{"formula": "Cd2HgMg2Se5", "sg": "P3m1, #156", "case": "ε_biax = +1.5% in the (11-20) plane", "xc": "DFT-PBE", "computed energy gap [eV]": 0.2}
{"formula": "GaAlB2N4", "sg": "Amm2", "case": "-1% uniaxial strain along [100]", "xc": "DFT (LDA)", "computed energy gap [eV]": 2.9}
{"formula": "BN2Sb", "sg": "C2/m, #12", "case": "under biaxial strain of +2.4% in the (100) plane, other dimensions fixed", "xc": "rVV10", "computed energy gap [eV]": 0.3}
{"formula": "hafnium silicate", "sg": "F-43m, #216", "xc": "HSE06@PBE", "computed energy gap [eV]": 6.4, "observed": "HfSiO4 (amorphous): band gap = 6.0 eV"}
{"formula": "C5Si4Sn", "sg": "I-4m2, #119", "case": "applied [100]–[001] shear of +5.4%", "xc": "hybrid DFT (HSE06)", "computed energy gap [eV]": 1.8}
{"formula": "Ge3STe2", "sg": "P-3m1, #164", "xc": "WC", "computed energy gap [eV]": 0.2}
{"formula": "HfN3VZr", "sg": "P3m1, #156", "case": "under biaxial strain of -2.4% in the (0001) plane, other dimensions fixed", "xc": "revTPSS", "remark": "doubtful", "computed energy gap [eV]": 0.0}
{"formula": "Ge3N8Si2Sn", "sg": "Pm, #6", "case": "ε_biax = +1% in the (010) plane", "xc": "HSE06@PBE", "computed energy gap [eV]": 3.1}